α-cristobalite SiO2(101) with a single-silanol density of 4.9 nm⁻², band of the Si-O stretch of OH bonded to Si (mixed with the motion of the slab's own bonds; bend of OH bonded to Si; the lower in wavenumber of 2 such; 2 modes per cell) at the reacting site after the step O-Hf(C5H5)2Cl* + H2O → O-Hf(C5H5)2(OH)* + HCl (earlier: HfCp2Cl2 binds at O-H and loses Cl as HCl), 1.6 nm² supercell by DFT (PBEsol) (remark: another conformer than in r2SCAN+rVV10; the product may have lower forms) => mean length of the stretching bonds 1.641 Å
OH-terminated amorphous InGaZnO4 (6.9 OH nm⁻²), band of the antisymmetric Sn-C stretch of CH3 bonded to Sn (one mode per cell) at the reacting site after the step O-SnMe3* + H2O → O-SnMe2(OH)* + CH4 (earlier: SnMe4 binds at O-H and loses Me as CH4), 1.2 nm² supercell by rev-vdW-DF2 (remark: one small patch, and a learned potential made the glass; the product may have lower forms) => mean length of the stretching bonds 2.141 Å
OH-terminated 4H-SiC(0001) (one OH per surface Si atom), band of the Si-O stretch of OH bonded to Si (3 modes per cell) at the reacting site before the step O-H* + SiMe3(NMe2) → O-SiMe3* + HNMe2, 1.0 nm² supercell by DFT (PBEsol) (remark: an idealized termination) => mean length of the stretching bonds 1.665 Å
hydroxylated hexagonal La2O3(0001), with 10.0 OH per nm², band of the O-H stretch of hydrogen-bonded OH bonded to three La (one mode per cell) at the reacting site after the step O-H* + MoO2Cl2 → O-MoO2Cl* + HCl, 1.2 nm² cell by rev-vdW-DF2 (remark: one of several forms of this termination; the product may have lower forms) => mean length of the stretching bonds 0.976 Å
hydroxylated (-111) surface of monoclinic HfO2 with 2.3 terminal OH/nm² and 2.3 bridging OH/nm², band of the Hf-O stretch of O bonded to three Hf and Si (mixed with the skeletal bend at Si bonded to two Cl, two O and Si; one mode per cell) at the reacting site after the step O-H* + Si2Cl6 → O-Si(SiCl3)Cl2* + HCl (SiCl3 = trichlorosilyl), 1.3 nm² supercell by rev-vdW-DF2 (remark: the product may have lower forms) => mean length of the stretching bonds 2.332 Å
otherwise H-covered Si(110), band of the Si-H stretch of SiH bonded to Ge and two Si (one mode per cell) beside the reacting site before the step SiH2Cl2(g) → SiH2Cl* + Cl* (at two bonded surface atoms (bare Ge and bare Ge)), 1.3 nm² cell by DFT (PBEsol) => mean length of the stretching bonds 1.513 Å
Ru(0001) (clean), band of the symmetric C-H stretch of CH3 bonded to three Ru (one mode per cell) at the reacting site after the step SiMe3* → SiMe2* + Me* (earlier: SiMe3(NMe2) dissociates at its bond to NMe2), 1.0 nm² supercell by r2SCAN+rVV10 (remark: the product may have lower forms) => mean length of the stretching bonds 1.115 Å, Cartesian force constant between the bond's two atoms (along the bond) 24.9 eV/Å²
hydroxylated α-Al2O3(0001) surface with 15.3 bridging OH groups per nm², band of the O-H stretch of weakly hydrogen-bonded OH bonded to two Al (the higher in wavenumber of 2 such; one mode per cell) at the reacting site after the step O-SiMe3* + Al2Me6 → O-Al2Me5* + SiMe4 (earlier: SiMe3(NMe2) binds at O-H and loses NMe2 as HNMe2), 1.4 nm² supercell by rev-vdW-DF2 (remark: the product may have lower forms) => mean length of the stretching bonds 0.968 Å
pristine Ge(100) in the p(2×2) asymmetric-dimer structure, band of the C-H stretch of CH3 bonded to N (the 2nd highest in wavenumber of 3 such; 2 modes per cell) at the reacting site after the step Hf(NMe2)4 → Hf(NMe2)3* + NMe2*, 1.3 nm² supercell by rev-vdW-DF2 (remark: the product may have lower forms) => mean length of the stretching bonds 1.114 Å
OH-terminated monoclinic ZrO2(-111) (4.5 bridging OH nm⁻²), band of the Hf-Cl stretch of Cl bonded to Hf (mixed with the Hf-O stretch of O bonded to Hf and three Zr; one mode per cell) at the reacting site after the step O-H* + O-HfCl3* → (O)2HfCl2* + HCl (earlier: HfCl4 binds at O-H and loses Cl as HCl), 1.3 nm² supercell by DFT (PBEsol) (remark: the product may have lower forms) => mean length of the stretching bonds 2.356 Å
AlN(10-10) fully covered with Al–NH2 and N–H groups (one adsorbate per top-layer Al or N), band of the Al-N stretch of NH2 bonded to Al (mixed with the motion of the slab's own bonds; the lower in wavenumber of 2 such; 5 modes per cell) at the reacting site before the step N-H* + HfCl4 → N-HfCl3* + HCl, 0.9 nm² supercell by rev-vdW-DF2 => mean length of the stretching bonds 1.844 Å